{"compound": "nickel (111) surface with adsorbed O atoms", "method": "r2SCAN (VASP, four layers)", "ΔE_ads(O, θ = 1/4 ML) [eV]": -2.59, "adsorbate-induced work function change at 1/4 ML [eV]": 0.94}
{"compound": "oxygen on +1%-strained Co_ML/Ni(111)", "method": "BEEF-vdW (VASP, free layers: 2, k points: 12, layers: 4)", "ΔE_ads(O, θ = 1/4 ML) [eV]": -2.48}
{"compound": "atomic oxygen on a -2% strained Pd(111) surface", "method": "the mean of r2SCAN and BEEF-vdW", "ΔE_ads(O, θ = 1/4 ML) [eV]": -1.26, "differential O adsorption energy from 1/4 to 1/2 ML [eV]": -0.43, "O adsorption energy (θ = 1/2 → 1 ML) [eV]": 0.93, "adsorbate-induced work function change at 1/4 ML [eV]": 0.55, "perpendicular O vibrational frequency at 1/4 ML [cm⁻¹]": 462, "swap energy of the two topmost layers of the oxygen-covered surface [eV atom⁻¹]": 0.00}
{"compound": "oxygen adsorbed on a Co bilayer on Cu(111)", "method": "HSE06 (VASP)", "ΔE_ads(O, θ = 1/4 ML) [eV]": -2.79, "adsorbate-induced work function change at 1/4 ML [eV]": 0.98}
{"compound": "atomic oxygen on a -3% strained Tc(0001) surface", "method": "r2SCAN (our DFT code, four layers)", "ΔE_ads(O, θ = 1/4 ML) [eV]": -3.57}
{"compound": "oxygen on +4.5%-strained Tc_ML/Ir(111)", "method": "r2SCAN (our DFT code, free layers: 3, k points: 12, layers: 6)", "ΔE_ads(O, θ = 1/4 ML) [eV]": -4.21, "differential O adsorption energy from 1/4 to 1/2 ML [eV]": -3.78}
{"compound": "O_ads on Ru(0001) covered with one monolayer of Ir", "method": "the mean of r2SCAN and BEEF-vdW", "ΔE_ads(O, θ = 1/4 ML) [eV]": -1.41, "differential O adsorption energy from 1/4 to 1/2 ML [eV]": -0.99, "O adsorption energy (θ = 1/2 → 1 ML) [eV]": 0.16, "swap energy of the two topmost layers of the oxygen-covered surface [eV atom⁻¹]": -0.31}
{"compound": "O_ads on Rh/Ir(111) capped with one monolayer of Mo", "method": "HSE06 (our DFT code, free layers: 2, k points: 12, layers: 4)", "ΔE_ads(O, θ = 1/4 ML) [eV]": -4.36, "differential O adsorption energy from 1/4 to 1/2 ML [eV]": -4.35, "adsorbate-induced work function change at 1/4 ML [eV]": -0.29}
{"compound": "+2% strained W/W/Mo(110) slab with adsorbed O atoms", "method": "the mean of r2SCAN and BEEF-vdW", "ΔE_ads(O, θ = 1/4 ML) [eV]": -4.17, "adsorbate-induced work function change at 1/4 ML [eV]": -0.07, "swap energy of the two topmost layers of the oxygen-covered surface [eV atom⁻¹]": 0.00}
{"compound": "oxygen on +2%-strained Re_ML/Ir(111)", "method": "HSE06 (our DFT code, free layers: 2, k points: 12, layers: 4)", "ΔE_ads(O, θ = 1/4 ML) [eV]": -3.68, "adsorbate-induced work function change at 1/4 ML [eV]": -0.07}
{"compound": "oxygen on +5%-strained Al_ML/Rh(111)", "method": "the mean of r2SCAN and BEEF-vdW", "ΔE_ads(O, θ = 1/4 ML) [eV]": -4.75, "perpendicular O vibrational frequency at 1/4 ML [cm⁻¹]": 465, "swap energy of the two topmost layers of the oxygen-covered surface [eV atom⁻¹]": 0.77}
{"compound": "oxygen on Y(0001) at +0.7% strain", "method": "the mean of r2SCAN and BEEF-vdW", "ΔE_ads(O, θ = 1/4 ML) [eV]": -6.39, "swap energy of the two topmost layers of the oxygen-covered surface [eV atom⁻¹]": 0.00}
{"compound": "oxygen on a monolayer of Re on Rh on Re(0001) at +3% strain", "method": "the mean of r2SCAN and BEEF-vdW", "ΔE_ads(O, θ = 1/4 ML) [eV]": -3.79, "differential O adsorption energy from 1/4 to 1/2 ML [eV]": -3.53, "O adsorption energy (θ = 1/2 → 1 ML) [eV]": -3.20, "adsorbate-induced work function change at 1/4 ML [eV]": -0.07, "perpendicular O vibrational frequency at 1/4 ML [cm⁻¹]": 485, "swap energy of the two topmost layers of the oxygen-covered surface [eV atom⁻¹]": 0.21}
{"compound": "O_ads on Rh(111) covered with one monolayer of Cu", "method": "r2SCAN (VASP, four layers)", "ΔE_ads(O, θ = 1/4 ML) [eV]": -2.16, "differential O adsorption energy from 1/4 to 1/2 ML [eV]": -1.02}
{"compound": "O_ads on Rh(111) covered with one monolayer of Ru", "method": "the mean of r2SCAN and BEEF-vdW", "ΔE_ads(O, θ = 1/4 ML) [eV]": -2.85, "differential O adsorption energy from 1/4 to 1/2 ML [eV]": -2.35, "O adsorption energy (θ = 1/2 → 1 ML) [eV]": -1.73, "adsorbate-induced work function change at 1/4 ML [eV]": 0.20, "perpendicular O vibrational frequency at 1/4 ML [cm⁻¹]": 487, "swap energy of the two topmost layers of the oxygen-covered surface [eV atom⁻¹]": 0.11}
{"compound": "oxygen on a monolayer of Rh on Ag(111)", "method": "RPA (VASP, k points: 12)", "ΔE_ads(O, θ = 1/4 ML) [eV]": -2.69}
{"compound": "O_ads on Ru(0001) covered with one monolayer of Re", "method": "the mean of r2SCAN and BEEF-vdW", "ΔE_ads(O, θ = 1/4 ML) [eV]": -3.36, "differential O adsorption energy from 1/4 to 1/2 ML [eV]": -3.24, "O adsorption energy (θ = 1/2 → 1 ML) [eV]": -2.93, "adsorbate-induced work function change at 1/4 ML [eV]": -0.01, "swap energy of the two topmost layers of the oxygen-covered surface [eV atom⁻¹]": 0.084}
{"compound": "atomic oxygen on a +2% strained Ag(111) surface", "method": "PET-MAD (a learned potential)", "ΔE_ads(O, θ = 1/4 ML) [eV]": -1.54, "differential O adsorption energy from 1/4 to 1/2 ML [eV]": -0.35, "O adsorption energy (θ = 1/2 → 1 ML) [eV]": 0.99, "perpendicular O vibrational frequency at 1/4 ML [cm⁻¹]": 344}
{"compound": "atomic oxygen on a +3% strained Fe(110) surface", "method": "the mean of r2SCAN and BEEF-vdW", "ΔE_ads(O, θ = 1/4 ML) [eV]": -3.45, "differential O adsorption energy from 1/4 to 1/2 ML [eV]": -2.43, "O adsorption energy (θ = 1/2 → 1 ML) [eV]": -1.47, "adsorbate-induced work function change at 1/4 ML [eV]": 0.58, "perpendicular O vibrational frequency at 1/4 ML [cm⁻¹]": 461, "swap energy of the two topmost layers of the oxygen-covered surface [eV atom⁻¹]": 0.00}
{"compound": "oxygen on a monolayer of Pt on Pt on Zn(0001) at +1.4% strain", "method": "BEEF-vdW (Quantum ESPRESSO, free layers: 2, k points: 12, layers: 4)", "ΔE_ads(O, θ = 1/4 ML) [eV]": -0.68}
{"compound": "oxygen on +3%-strained Ir_ML/Pt(111)", "method": "PET-MAD (a learned potential)", "ΔE_ads(O, θ = 1/4 ML) [eV]": -3.65, "differential O adsorption energy from 1/4 to 1/2 ML [eV]": -2.70, "O adsorption energy (θ = 1/2 → 1 ML) [eV]": -2.03, "perpendicular O vibrational frequency at 1/4 ML [cm⁻¹]": 381}
{"compound": "O_ads on Au(111) covered with one monolayer of Ru", "method": "r2SCAN (VASP, four layers)", "ΔE_ads(O, θ = 1/4 ML) [eV]": -4.21, "differential O adsorption energy from 1/4 to 1/2 ML [eV]": -3.43}
{"compound": "oxygen on +4.5%-strained Pt_ML/Os(0001)", "method": "r2SCAN (VASP, free layers: 2, k points: 12, layers: 4, spin orbit: False)", "ΔE_ads(O, θ = 1/4 ML) [eV]": -0.91, "perpendicular O vibrational frequency at 1/4 ML [cm⁻¹]": 427}
{"compound": "O_ads on Ru(0001) covered with one monolayer of Pd", "method": "the mean of r2SCAN and BEEF-vdW", "ΔE_ads(O, θ = 1/4 ML) [eV]": -0.74, "differential O adsorption energy from 1/4 to 1/2 ML [eV]": -0.12, "O adsorption energy (θ = 1/2 → 1 ML) [eV]": 1.15, "adsorbate-induced work function change at 1/4 ML [eV]": 0.97, "perpendicular O vibrational frequency at 1/4 ML [cm⁻¹]": 458, "swap energy of the two topmost layers of the oxygen-covered surface [eV atom⁻¹]": -0.12}